DFT results

Within r²SCAN+D3(BJ), HfV3S3Se5 [Pm] is found to have a mean distance d_avg of the 6 nearest atoms from the V site of 2.472 angstrom.